DFT-r2SCAN predicts that Co2 Mo3 Ni1 Si3 [P3m1] (uniaxial strain ε = -2% along [11̄00]) has a lattice parameter a of 3.751 angstrom, a unit-cell parameter c of 10.23 angstrom, a ρ_calc of 7.193 g/cc, an average nearest-neighbour interatomic distance of 2.326 angstrom, a smallest first-neighbour distance of silicon of 2.255 angstrom and a longest Si–neighbour distance in the first coordination sphere of 2.841 angstrom.